At the PBEsol level, Cd substituting for Pd (14-fold site) in TiWPd2Si4 (P4/mmm) (1 in 8) shows a density of states N(E) averaged over approximately EF ± 0.4 eV of 0.458 states/eV per atom. At the r2SCAN level, an As substitutional on Si (next to 1 Ni, 5 Pt and 2 Si) in Ni1 Pt3 Si4 (Pm, monoclinic) (As doping level: 12.5%) shows a density of states N(E) averaged over approximately EF ± 0.4 eV of 0.296 states/eV per atom.